At the PBEsol level, a neutral C vacancy defect (VC) in C1 Si1 [No. 194] (supercell of 36 atoms) (remark: doubtful) shows a DOS near E_F (about ±0.4 eV) of 0.084 states/eV per atom.

According to r2SCAN+rVV10, Ag2 Ni1 Sn1 [No. 129] has a DOS near E_F (about ±0.4 eV) of 0.420 states/eV per atom.

According to LDA (VWN), an Au dopant on a Ru site (AuRu) in Ru3 Ta1 [No. 221] (1 of 24 replaced) has a DOS near E_F (about ±0.4 eV) of 1.055 states/eV per atom.

At the r2SCAN level, a neutral Mo vacancy in Mo [Im-3m] (54-atom cell) shows a DOS near E_F (about ±0.4 eV) of 0.591 states/eV per atom.

According to revTPSS, Ge3 Ni1 Pd3 Pt2 [No. 6] has a DOS near E_F (about ±0.4 eV) of 0.267 states/eV per atom.

According to PBE, an Ag dopant on a Pd site (AgPd) (next to 4 Pd and 8 Ti) in Pd3 Ti2 [No. 63] (with 8.33% silver) has a DOS near E_F (about ±0.4 eV) of 0.916 states/eV per atom.

At the PBEsol level, an O dopant on a N site (ON) (site 1 of 2) in C1 Hf5 N4 [No. 166] (with 8.33% oxygen) shows a DOS near E_F (about ±0.4 eV) of 0.273 states/eV per atom.

At the PBEsol level, O substituting for N (next to 2 Hf and 4 Ti) in HfTi3N4 [C2/m] (6.25% O) shows a DOS near E_F (about ±0.4 eV) of 0.398 states/eV per atom.

According to revPBE, a C dopant on a N site (C_N) (site 2 of 6) in N2 Ta1 V1 [No. 8] (with 16.7% carbon) has a DOS near E_F (about ±0.4 eV) of 0.183 states/eV per atom.

According to PBE, a neutral W vacancy defect (VW) (site 1 of 2) in Mo1 Si8 W3 [No. 10] (supercell of 24 atoms) has a DOS near E_F (about ±0.4 eV) of 0.115 states/eV per atom.

At the PBE level, bcc Ta shows a DOS near E_F (about ±0.4 eV) of 1.293 states/eV per atom.

At the rev-vdW-DF2 level, Zr2CS MAX phase [P63/mmc] shows a DOS near E_F (about ±0.4 eV) of 0.228 states/eV per atom.